PBEsol on r2SCAN+rVV10 geometries predicts that a polar o-phase (Pca21) HfO<sub>2</sub> (001) film with 6 layers of metal ions and vacuum on both sides (polar axis ∥ c, H<sub>2</sub>O coverage of 1 per 26 Å² cell on each face, face signs from as-cut P) (remark: the same calculation in r2SCAN+rVV10 missed its lab check; the film left that phase as it relaxed, and what it became depends on the search; rough, as the bare film leaves this phase) has an energy change from the bare film (per H2O taken up, negative if favorable) of -1.769 eV. LDA on r2SCAN+rVV10 geometries gives a vacuum-separated Hf<sub>0.5</sub>Zr<sub>0.5</sub>O<sub>2</sub> (111) slab containing 5 cation planes and constructed from the nonpolar orthorhombic structure (space group Pbcn) (planes indexed in a 4.9 × 5.7 × 5.2 Å lattice, alternating hafnium and zirconium planes, 2 F replacing oxygen at each of 2 site(s) per 48 Å² per face) (remark: not checked against measurements; the bare film is only metastable) an energy change from the bare film (per O replaced by 2 F, taking up HF and giving off H2O, negative if favorable) of -2.537 eV. r2SCAN on r2SCAN+rVV10 geometries predicts that a free-standing (001) film of 6 cation layers cut from polar orthorhombic (Pca21) ZrO2 (polar axis c, with 1 × (O replaced by 2 Cl) on each face per 27 Å² cell, faces named by its polarization as cut) (remark: not checked against measurements; the film left that phase as it relaxed, and what it became depends on the search; rough, as the bare film leaves this phase) has an energy change from the bare film (per O replaced by 2 Cl, taking up HCl and giving off H2O, negative if favorable) of -0.688 eV. one-shot HSE06 on r2SCAN+rVV10 orbitals and geometries predicts that a freestanding (001)-oriented film of θ-phase Al<sub>2</sub>O<sub>3</sub> (C2/m, 6 cation layers thick) (Miller indices referred to a 11.8 × 2.9 × 5.6 Å cell, 2×1 surface cell, 1 H<sub>2</sub>O adsorbed per 34 Å² cell on each surface) (remark: the same calculation in r2SCAN+rVV10 missed its lab check) has an energy change from the bare film (per H2O taken up, negative if favorable) of -2.362 eV.